DFT results

Calculations on a 6-atom platinum cluster on the bare (110) surface of rutile TiO2 (minimum-energy configuration found, non-reacted with the surface) with rev-vdW-DF2 (remark: the same calculation in r2SCAN+rVV10 missed its lab check; the program warned about an electronic state; depends on the slab's thickness) yield a binding energy per atom against free atoms (positive if bound) of 4.23 eV. Calculations on NbI5/Si-terminated NbSi2(10-12) with an H precoverage of 9.8 nm⁻² (slab area 1.53 × 10⁻¹⁴ cm² per cell) with rev-vdW-DF2 (remark: this method missed its lab check on clean surfaces; the surface itself rearranges; the layer rearranges into a higher form than its reference, and a lower one may exist; an adsorbed state may be short-lived; it may split as it lands) yield a change in adsorption energy from the clean surface (positive if weaker) of 1.17 eV.